First-principles data

Formula	Space group	Case	Method	E_f [eV atom⁻¹]
YZrSe3	P21/m	-	r2SCAN	-1.80
BiInSb2Te6	Pm	2D slab, 1-layer	rev-vdW-DF2	-0.11